Computed values

crystal & system & theory & remark & ¹⁷O quadrupolar coupling constant C_Q [MHz] & electric field gradient asymmetry parameter \\
\hline
a-InGaZnO4 obtained at a quenching rate of 270 K ps⁻¹ & O atom (bonded to 1 In, 1 Ga and 2 Zn; 2.82 Å from the defect) at interstitial H (charge -1; as H on metal; nearest metals Zn at 1.7 Å, Zn at 1.7 Å, Zn at 2.4 Å, Zn at 2.5 Å and Zn at 3.0 Å) & r²SCAN & such values missed their lab check; a learned potential made the glass; usually not the lowest form at this charge & 3.62 & 0.47 \\